DFT results

Formula	Symmetry	Case	Functional	Remark	Result
free-standing Hf0.5Zr0.5O2 slab (parent phase: monoclinic P21/c, orientation: (001), cation layers: 6)	-	Hf and Zr in alternate planes, at +3% biaxial strain, bare	r2SCAN+rVV10	not checked against measurements	effective coordination number in cation layer 1 (counted from the surface, mean of both faces) 4.85; effective coordination number in cation layer 2 (counted from the surface, mean of both faces) 6.0; effective coordination number in cation layer 3 (counted from the surface, mean of both faces) 6.3
reaction cyclo[CH2CHCHCHCHCH]* → C6H6* + H* on Al-terminated γ-TiAl(110)	-	-	rev-vdW-DF2	this method missed its lab check	activation barrier from the adsorbed reactant 0.71 eV
RuCp2 adsorbed on bare Cu(111)	-	coverage 1.14 per nm², intact	RPA@PBEsol//r2SCAN+rVV10	not checked against measurements	adsorption energy (negative if bound) -0.49 eV
rutile magnesium fluoride	No. 136	Zr-for-Mg substitution (Zr(Mg))	r²SCAN	-	distance from the Zr atom to its nearest neighbour, F (charge +1) 2.07 Å; displacement of the Zr atom from the lattice site (charge +1) 0.00 Å; distance from the Zr atom to its nearest neighbour, F (charge 0) 2.16 Å; displacement of the Zr atom from the lattice site (charge 0) 0.00 Å
CH3C(CH3)N/Ni(111) adsorption system	-	-	optB88-vdW//rev-vdW-DF2	the same calculation in rev-vdW-DF2 missed its lab check	formation energy (against CH4(g), NH3(g) and H2(g)) 1.69 eV
an extra Na atom in organosilicate glass (SiCOH) with CH2 as a quarter of its bridges	-	Fermi level at mid-gap	PBEsol on r2SCAN geometries	not checked against measurements; the glass is a bond-switching model	most stable charge state 1 e
rock-salt zirconium nitride	-	O-for-N substitution (O(N))	GGA-PBEsol	not checked against measurements	relaxation volume 0.2 Å³; slope of the formation energy with tensile biaxial strain in the (001) plane -4 meV/%; slope of the formation energy with tensile strain under uniaxial stress along [100] -2 meV/%
complex of O_Te and an adjacent in-plane V_Te in a free-standing 2H-phase MoTe2 monolayer	-	-	rev-vdW-DF2	not checked against measurements	formation energy when neutral (from O2 gas and solid Te) 0.38 eV
gas-phase EI fragmentation pathway C2H5Cl + e⁻ → CH3CHCl + H⁺ + 2e⁻	-	parent molecule: chloroethane	B2GP-PLYP-D3(BJ)//ωB97X-D3(BJ)	this method's mean absolute error is over its lab check's limit	thermochemical threshold energy at 0 K 17.60 eV
AlF3 bulk phase	R-3c	etch reaction AlF3(s) + NH3(g) → AlF3(NH3)(g)	rev-vdW-DF2//r2SCAN+rVV10	only r2SCAN+rVV10 has a lab check's verdict	overall reaction energy per atom removed 1.13 eV
In-Zn-O in the amorphous phase (In:Zn at. ratio 1:3)	-	Zn atom (bonded to 4 O; 2.92 Å from the defect) at an O vacancy (charge +2; the missing O was bonded to 4 In; nearest metals In at 2.2 Å, In at 2.5 Å, In at 2.6 Å, In at 2.6 Å and Zn at 2.9 Å)	HSE06 on r2SCAN geometries	such values missed their lab check; a learned potential made the glass; the sign means little, as η is near 1	quadrupole coupling C_Q of ⁶⁷Zn -15.5 MHz
hydroxylated α-cristobalite SiO2(101) (single silanols, 4.9 OH/nm²)	-	N atom (in C4H12N, which has no bond to the surface; bonded to 2 H and 2 C; donating 2 H bonds to O) of reacted HNEt2 (turned into C4H12N (with H from the slab, with no bond to the surface)), coverage 0.61 per nm²	HSE06 ΔSCF on r2SCAN+rVV10 geometries	its lab check passed, but had no case like this; other products may be lower	core-level N 1s binding energy (from the vacuum level of the adsorbate-free surface, calibrated to one measured line) 406.83 eV